Computed values

## AgGaS₂ (silver gallium sulfide) (space group No. 156)
PBEsol results
formation energy: -0.42 eV/atom
expt.: AgGaS2 (I-42d): formation enthalpy = -302.8 kJ/mol, or -0.7846 eV/atom (298 K, EMF)

## Cs₂LiRhF₆ (space group No. 164), -2% [11-20] uniaxial strain
DD-r2SCANH results
computed smallest direct gap: 7.800 eV